Simulation summary

Calculations on Li₂Pd(SO₄)₂ (P1̄) with r2SCAN yield an electron band mass of 20.00 m_0.
With r2SCAN, we obtain for TlRh(CO₃)₂ (R3̄) an electron band mass of 6.20 m_0.
With r2SCAN, we obtain for ordered Cs₀.₅K₀.₅C (Pnma) an electron band mass of 1.40 m_0.
Calculations on Ca₃ScRhO₆ (R3̄c) with r2SCAN yield an electron band mass of 5.70 m_0.
Calculations on K₃Y₂NpTe₆ (C2/m) with r2SCAN+rVV10 yield an electron band mass of 0.51 m_0.
With r2SCAN+U, we obtain for Na₃Mn₂PuO₆ (C2/m) an electron band mass of 46.00 m_0.
Calculations on wurtz-kesterite Li₂ZnSnS₄ with r2SCAN yield an electron band mass of 0.48 m_0.
Calculations on CsMgTiI₆ (C2) with r2SCAN+U+rVV10 yield an electron band mass of 7.30 m_0.
Calculations on AgHgI (Pm) with r2SCAN+rVV10 yield an electron band mass of 0.27 m_0.
With r2SCAN+U, we obtain for NiAu₂InO₆ (C2/c) an electron band mass of 6.20 m_0.
With r2SCAN+rVV10, we obtain for Rb₂Nb₃Cl₉ (C2/m) an electron band mass of 20.00 m_0.
With r2SCAN+rVV10, we obtain for CuOsBr6 (C2/m) an electron band mass of 4.40 m_0.
Calculations on RbAlH₂ (Pnma) with r2SCAN yield an electron band mass of 0.28 m_0.
Calculations on C₄H₇BrINS₂ (Cc) with r2SCAN+rVV10 yield an electron band mass of 8.10 m_0.
Calculations on Ho₃Tm₅N₈ (R3̄m) with r2SCAN yield an electron band mass of 0.20 m_0.
With r2SCAN+rVV10, we obtain for Tl₃U₂NpS₆ (C2/m) an electron band mass of 0.40 m_0.